DFT results

the gas-phase reaction Mg(iPr-amd)2 → Mg(iPr-amd) + iPr-amd, iPr-amd: N,N'-diisopropylacetamidinato
functional: a collision-limit estimate on PBE0-D3(BJ)
remark: not checked against measurements
log10 of an upper bound on the high-pressure rate constant in s⁻¹ (200 °C): -25.9
log10 of an upper bound on the high-pressure rate constant in s⁻¹ (300 °C): -17.6
log10 of an upper bound on the high-pressure rate constant in s⁻¹ (400 °C): -11.8